Computed values

[transition-state theory on optB88-vdW//r2SCAN+rVV10] a-SiO₂ (4.1 OH/nm²), reaction O-[C2H6ClSi]* + MoCl5 → O-MoCl4* + [C2H6ClSi]Cl at a full inhibitor layer of dichlorodimethylsilane (bound by SiMe2Cl2 + H* → SiC2H6Cl* + HCl; 2.8 per nm²), less one molecule per cell,, 1.45 nm² cell, gas at 10 Pa (remark: not checked against measurements; from a constrained structure, not a true saddle; one patch of a glass that a learned potential made; the slab has a lower form; the true top may be higher; with estimated vibrations): lg(r_net / s⁻¹) per site, competing pathways excluded, T = 250 °C = -5.5, lg(r_net / s⁻¹) per site, competing pathways excluded, T = 400 °C = -4.6, lg(r_net / s⁻¹) per site, competing pathways excluded, T = 550 °C = -3.9